DFT results

Q: What does DFT-LDA give for a neutral Cu interstitial in W2S3Te (space group P3m1) (24-atom cell) (remark: doubtful)?
A: The net spin moment of the cell is 0.066 μB and the largest spin moment on one atom is 0.015 μB.